Computed values

[LAK] wolframite-type MgWO4 (P2/c), (001) surface, 7.4 Å film (remark: doubtful: it includes the strain energy of another functional's geometry): surface energy = 1.4 J/m2
[HISS+SOC] GaBi₃O₆(001) surface (P2₁/c), 12.2 Å film (remark: doubtful: it includes the strain energy of another functional's geometry): surface energy = 0.4 J/m2
[SG4] Cu₃Au₂(001) surface (Immm), 14.6 Å film (remark: doubtful: it includes the strain energy of another functional's geometry): surface energy = 1.2 J/m2; vs observed: Cu0.6Au0.4 (alloy): mean surface energy = 0.93 J/m² (1123 K)
[SevenNet-0 (machine-learned potential)] SnTi₂Ca₂O₈(110) surface (C2/m), 10.5 Å film: surface energy = 0.7 J/m2
[SevenNet-0 (machine-learned potential)] NbNiSi (Pnma), (001) surface, 10.5 Å film: surface energy = 2.3 J/m2
[r2SCAN+SOC] MoVTi₂C₄(112̄0) surface (R3m), 6.0 Å film (remark: doubtful: it includes the strain energy of another functional's geometry): surface energy = 3.2 J/m2
[r2SCAN+SOC] CaRuRhC2 (I-4m2), (100) surface, 7.4 Å film: surface energy = 1.4 J/m2
[MACE-MPA-0 (machine-learned potential)] Ru₅Y₆Mg(001) surface (Immm), 7.2 Å film: surface energy = 1.3 J/m2